Pd9NiSb2 (P4/mmm) by mBEEF => net magnetic moment μ 0.16 Bohr magnetons per atom